| formula | space group | method | result |
|---|---|---|---|
| Si1 Zr1 | Fm-3m | rSCAN | density of states within about 0.2 eV of the Fermi level 0.222 states/eV per atom; mean Fermi velocity 4.639 10⁵ m/s |
| MnFe2Si | Fm-3m | r²SCAN | density of states within about 0.2 eV of the Fermi level 0.948 states/eV per atom; mean Fermi velocity 2.966 10⁵ m/s; spin polarisation near the Fermi level -33.25 %; largest spin moment on one atom 2.537 μB |